Simulation summary

Calculations on K2Hg2TeO6 (C2/m) with r2SCAN yield a field gradient Vzz (K) of -3.18 ×10²¹ V/m², a field gradient's asymmetry (K) of 0.58, a quadrupole coupling size (K) of 4.64 MHz, a highest NQR line (K) of 2.45 MHz, a field gradient Vzz (Te) of 5.90 ×10²¹ V/m² and a field gradient's asymmetry (Te) of 0.45.
With r2SCAN, we obtain for YIrB (No. 187) a field gradient Vzz (Y) of -7.00 ×10²¹ V/m², a field gradient's asymmetry (Y) of 0.00, a field gradient Vzz (B) of 1.35 ×10²¹ V/m², a field gradient's asymmetry (B) of 0.00, a quadrupole coupling size (B) of 1.33 MHz and a highest NQR line (B) of 0.663 MHz.
With r2SCAN, we obtain for CaPt2Au3 (No. 191) a field gradient Vzz (Ca) of 4.04 ×10²¹ V/m², a field gradient's asymmetry (Ca) of 0.00, a quadrupole coupling size (Ca) of 3.99 MHz and a highest NQR line (Ca) of 0.854 MHz.
With r2SCAN, we obtain for SiO2 (No. 15) a field gradient Vzz (Si) of 0.51 ×10²¹ V/m² and a field gradient's asymmetry (Si) of 0.43.
Calculations on Mg2Rh5SiB2 (No. 127) with r2SCAN yield a field gradient Vzz (Mg) of 0.76 ×10²¹ V/m², a field gradient's asymmetry (Mg) of 0.56, a quadrupole coupling size (Mg) of 3.67 MHz, a highest NQR line (Mg) of 1.04 MHz, a field gradient Vzz (Si) of 3.49 ×10²¹ V/m² and a field gradient's asymmetry (Si) of 0.00.
With r2SCAN, we obtain for Hf2Zr3Fe2 (No. 12) a field gradient Vzz (Hf) of -8.83 ×10²¹ V/m², a field gradient's asymmetry (Hf) of 0.68, a quadrupole coupling size (Hf) of 719 MHz, a highest NQR line (Hf) of 147 MHz, a field gradient Vzz (Fe) of -3.28 ×10²¹ V/m² and a field gradient's asymmetry (Fe) of 0.77.
Calculations on PdGeF6 (No. 163) with r2SCAN yield a field gradient Vzz (Ge) of -0.39 ×10²¹ V/m², a field gradient's asymmetry (Ge) of 0.00, a quadrupole coupling size (Ge) of 1.87 MHz, a highest NQR line (Ge) of 0.312 MHz, a field gradient Vzz (F) of 15.9 ×10²¹ V/m² and a field gradient's asymmetry (F) of 0.31.
Calculations on RbSrScCl6 (No. 163) with r2SCAN+rVV10 yield a field gradient Vzz (Cl) of 4.88 ×10²¹ V/m², a field gradient's asymmetry (Cl) of 0.52, a quadrupole coupling size (Cl) of 9.63 MHz and a highest NQR line (Cl) of 5.02 MHz.
Calculations on Pt(NH3)2(OH)2Cl2 (P21/m) with r2SCAN+rVV10 yield a field gradient Vzz (N) of 0.97 ×10²¹ V/m², a field gradient's asymmetry (N) of 0.93, a quadrupole coupling size (N) of 0.480 MHz and a highest NQR line (N) of 0.471 MHz.
Calculations on SrV(PO4)2 (No. 12) with r2SCAN+U yield a field gradient Vzz (Sr) of -7.63 ×10²¹ V/m², a field gradient's asymmetry (Sr) of 0.33, a quadrupole coupling size (Sr) of 56.2 MHz, a highest NQR line (Sr) of 9.29 MHz, a field gradient Vzz (V) of -5.55 ×10²¹ V/m² and a field gradient's asymmetry (V) of 0.97.
Calculations on Ca2HgSb (No. 38) with r2SCAN+rVV10 yield a field gradient Vzz (Sb) of -13.7 ×10²¹ V/m², a field gradient's asymmetry (Sb) of 0.04, a quadrupole coupling size (Sb) of 180 MHz and a highest NQR line (Sb) of 53.9 MHz.
With r2SCAN, we obtain for CaBiSc2O6 (No. 146) a field gradient Vzz (Ca) of 2.55 ×10²¹ V/m², a field gradient's asymmetry (Ca) of 0.00, a quadrupole coupling size (Ca) of 2.52 MHz, a highest NQR line (Ca) of 0.540 MHz, a field gradient Vzz (Bi) of -5.00 ×10²¹ V/m² and a field gradient's asymmetry (Bi) of 0.00.
Calculations on HfZrCuGe4 (No. 63) with r2SCAN yield a field gradient Vzz (Hf) of -1.93 ×10²¹ V/m², a field gradient's asymmetry (Hf) of 0.11, a quadrupole coupling size (Hf) of 157 MHz, a highest NQR line (Hf) of 33.7 MHz, a field gradient Vzz (Zr) of -0.20 ×10²¹ V/m² and a field gradient's asymmetry (Zr) of 0.76.
Calculations on AgAu5Zn (No. 123) with r2SCAN yield a field gradient Vzz (Ag) of 0.00 ×10²¹ V/m², a field gradient Vzz (Zn) of -1.18 ×10²¹ V/m², a field gradient's asymmetry (Zn) of 0.00, a quadrupole coupling size (Zn) of 3.48 MHz and a highest NQR line (Zn) of 1.04 MHz.
With r2SCAN, we obtain for MnTiS3 (No. 148) a field gradient Vzz (Mn) of -0.119 ×10²¹ V/m², a field gradient's asymmetry (Mn) of 0.00, a quadrupole coupling size (Mn) of 0.950 MHz, a highest NQR line (Mn) of 0.285 MHz, a field gradient Vzz (Ti) of -0.25 ×10²¹ V/m² and a field gradient's asymmetry (Ti) of 0.00.
With r2SCAN+rVV10, we obtain for Ba6SnTe3I2 (No. 12) a field gradient Vzz (Sn) of -2.75 ×10²¹ V/m², a field gradient's asymmetry (Sn) of 0.24, a field gradient Vzz (I) of 1.03 ×10²¹ V/m², a field gradient's asymmetry (I) of 0.14, a quadrupole coupling size (I) of 17.1 MHz and a highest NQR line (I) of 5.12 MHz.
With r2SCAN+U, we obtain for Ba4Ta3VO12 (Im-3m) a field gradient Vzz (Ba) of -2.32 ×10²¹ V/m², a field gradient's asymmetry (Ba) of 0.00, a quadrupole coupling size (Ba) of 13.2 MHz, a highest NQR line (Ba) of 6.61 MHz, a field gradient Vzz (Ta) of -30.3 ×10²¹ V/m² and a field gradient's asymmetry (Ta) of 0.00.
Calculations on Sr2Pt3CuAl4 (No. 115) with r2SCAN yield a field gradient Vzz (Sr) of 2.61 ×10²¹ V/m², a field gradient's asymmetry (Sr) of 0.33, a quadrupole coupling size (Sr) of 19.3 MHz, a highest NQR line (Sr) of 3.18 MHz, a field gradient Vzz (Cu) of 3.88 ×10²¹ V/m² and a field gradient's asymmetry (Cu) of 0.00.
With r2SCAN, we obtain for MgTa2(P2O7)3 (No. 14) a field gradient Vzz (Mg) of 0.68 ×10²¹ V/m², a field gradient's asymmetry (Mg) of 0.67, a quadrupole coupling size (Mg) of 3.27 MHz, a highest NQR line (Mg) of 0.914 MHz, a field gradient Vzz (Ta) of -5.57 ×10²¹ V/m² and a field gradient's asymmetry (Ta) of 0.71.
With r2SCAN, we obtain for YSc4In15 (No. 123) a field gradient Vzz (Y) of 1.40 ×10²¹ V/m² and a field gradient's asymmetry (Y) of 0.00.
Calculations on ScRuSn (No. 129) with r2SCAN yield a field gradient Vzz (Sc) of -0.52 ×10²¹ V/m², a field gradient's asymmetry (Sc) of 0.00, a quadrupole coupling size (Sc) of 2.76 MHz, a highest NQR line (Sc) of 0.591 MHz, a field gradient Vzz (Ru) of 3.78 ×10²¹ V/m² and a field gradient's asymmetry (Ru) of 0.00.
With r2SCAN+rVV10, we obtain for Ca2ZnBiSb (Pmmn) a field gradient Vzz (Sb) of 18.9 ×10²¹ V/m², a field gradient's asymmetry (Sb) of 0.36, a quadrupole coupling size (Sb) of 248 MHz and a highest NQR line (Sb) of 72.5 MHz.
With r2SCAN+rVV10, we obtain for C5H5Br3GaN (No. 14) a field gradient Vzz (N) of -3.48 ×10²¹ V/m², a field gradient's asymmetry (N) of 0.35, a quadrupole coupling size (N) of 1.72 MHz, a highest NQR line (N) of 1.44 MHz, a field gradient Vzz (Ga) of 0.73 ×10²¹ V/m² and a field gradient's asymmetry (Ga) of 0.34.
With r2SCAN, we obtain for SrPdGeN (No. 129) a field gradient Vzz (Sr) of 0.92 ×10²¹ V/m², a field gradient's asymmetry (Sr) of 0.00, a quadrupole coupling size (Sr) of 6.77 MHz, a highest NQR line (Sr) of 1.13 MHz, a field gradient Vzz (Ge) of -14.8 ×10²¹ V/m² and a field gradient's asymmetry (Ge) of 0.00.
Calculations on CaMg5Ga2 (No. 71) with r2SCAN yield a field gradient Vzz (Ca) of 2.51 ×10²¹ V/m², a field gradient's asymmetry (Ca) of 0.28, a quadrupole coupling size (Ca) of 2.47 MHz, a highest NQR line (Ca) of 0.526 MHz, a field gradient Vzz (Ga) of 2.14 ×10²¹ V/m² and a field gradient's asymmetry (Ga) of 0.44.
With r2SCAN, we obtain for Zr4Co2In3Sn2 (No. 10) a field gradient Vzz (Co) of -5.39 ×10²¹ V/m², a field gradient's asymmetry (Co) of 0.84, a quadrupole coupling size (Co) of 54.7 MHz, a highest NQR line (Co) of 10.8 MHz, a field gradient Vzz (Sn) of -12.7 ×10²¹ V/m² and a field gradient's asymmetry (Sn) of 0.49.
With r2SCAN+rVV10, we obtain for Rb2TlLaBr6 (P21/c) a field gradient Vzz (La) of -1.50 ×10²¹ V/m², a field gradient's asymmetry (La) of 0.83, a quadrupole coupling size (La) of 7.46 MHz and a highest NQR line (La) of 1.48 MHz.
With r2SCAN+rVV10, we obtain for C16H17ClO (No. 2) a field gradient Vzz (O) of -18.5 ×10²¹ V/m², a field gradient's asymmetry (O) of 0.34, a quadrupole coupling size (O) of 11.4 MHz, a highest NQR line (O) of 3.35 MHz, a field gradient Vzz (Cl) of 34.6 ×10²¹ V/m² and a field gradient's asymmetry (Cl) of 0.10.
With r2SCAN+rVV10, we obtain for RbOsHBr6 (No. 1) a field gradient Vzz (Rb) of -2.33 ×10²¹ V/m², a field gradient's asymmetry (Rb) of 0.60, a quadrupole coupling size (Rb) of 7.52 MHz, a highest NQR line (Rb) of 3.97 MHz, a field gradient Vzz (H) of 0.52 ×10²¹ V/m² and a field gradient's asymmetry (H) of 0.21.
With r2SCAN, we obtain for D022 ZrAl3 a field gradient Vzz (Zr) of -4.13 ×10²¹ V/m², a field gradient's asymmetry (Zr) of 0.00, a quadrupole coupling size (Zr) of 17.6 MHz and a highest NQR line (Zr) of 5.27 MHz.
With r2SCAN, we obtain for ScZn4Al (No. 12) a field gradient Vzz (Sc) of -1.01 ×10²¹ V/m², a field gradient's asymmetry (Sc) of 0.55, a quadrupole coupling size (Sc) of 5.37 MHz, a highest NQR line (Sc) of 1.11 MHz, a field gradient Vzz (Zn) of 5.86 ×10²¹ V/m² and a field gradient's asymmetry (Zn) of 0.19.
With r2SCAN, we obtain for Gd2Tl (P63/mmc) a field gradient Vzz (Tl) of 7.38 ×10²¹ V/m² and a field gradient's asymmetry (Tl) of 0.05.